First-principles data

intermetallic Ti5WIn2 (I4/mmm) by vdW-DF3-opt1 → formation energy -0.17 eV per atom
As2BIn4PSb2 (Cm) by r2SCAN → highest zone-centre vibration of the computed cell 567.8 cm⁻¹, energy of mixing from In4BAs3Sb2 and In4BP3Sb2 in the Cm structure 4.670 meV/atom
zirconium tin oxide ZrSn7O16 (P1) by rigid-ion Morse (force field) → volume 11.1 Å³ per atom
magnesium silver tin telluride MgAg2SnTe4 (I-4), -2.4% [100] uniaxial strain by PBEsol → volume 32.5 Å³ per atom